Computed values

r2SCAN with HSE06 band edges predicts that interstitial O in Zn2As2O7 (C2/c) (in the growth that favours it most) (remark: further charges may be stable) has a defect formation energy ΔHD,q (q = +2, EF = EV) of 0.09 eV, a defect formation energy ΔHD,q (q = +1, EF = EV) of 1.23 eV, a defect formation energy ΔHD,q (q = 0, EF = EV) of 3.10 eV, a defect formation energy ΔHD,q (q = -1, EF = EV) of 4.88 eV and a defect formation energy ΔHD,q (q = -2, EF = EV) of 7.05 eV.